Simulation summary

We ran r2SCAN+rVV10 on Mg3P2 [Ia-3] and found that its net spin moment is 0.00 Bohr magnetons per atom. We ran r2SCAN+rVV10 on ZnAlPSe [R3m] and found that its net spin moment is 0.00 Bohr magnetons per atom. When CaPd$_{2}$Si [Pnma] is calculated with r²SCAN, the net spin moment is 0.00 Bohr magnetons per atom. When Fe$_{8}$Rh [I4/mmm] is calculated with r²SCAN, the net spin moment is 2.53 Bohr magnetons per atom. We ran r²SCAN on ScHfN [P$\bar{6}$m2] and found that its net spin moment is 0.00 Bohr magnetons per atom. When Cu$_{4}$Au$_{5}$ [I4/mmm] is calculated with r²SCAN, the net spin moment is 0.00 Bohr magnetons per atom. When SrP [P-62m] is calculated with r2SCAN+rVV10, the net spin moment is 0.00 Bohr magnetons per atom. We ran HSE06 on LaSc$_{3}$Te$_{6}$ [C2] and found that its net spin moment is 0.00 Bohr magnetons per atom. We ran HSE06 on Sc$_{2}$GeTe [R$\bar{3}$m] and found that its net spin moment is 0.00 Bohr magnetons per atom. When BiRhTe [P2$_{1}$3] is calculated with r²SCAN, the net spin moment is 0.00 Bohr magnetons per atom. When Rh$_{2}$MoO$_{6}$ [P4$_{2}$/mnm] is calculated with r²SCAN, the net spin moment is 0.00 Bohr magnetons per atom. When Si2BAs [I-42d] is calculated with r2SCAN+rVV10, the net spin moment is 0.00 Bohr magnetons per atom. When Cu2MoO5 [C2/m] is calculated with HSE06, the net spin moment is 0.00 Bohr magnetons per atom. We ran vdW-DF-cx on Hg$_{3}$SeS$_{2}$ [Cc] and found that its net spin moment is 0.00 Bohr magnetons per atom. When NbI3Cl [C2/m] is calculated with r2SCAN+rVV10, the net spin moment is 0.00 Bohr magnetons per atom. When Fe$_{5}$Al$_{2}$B [I4/mcm] is calculated with r²SCAN, the net spin moment is 1.45 Bohr magnetons per atom.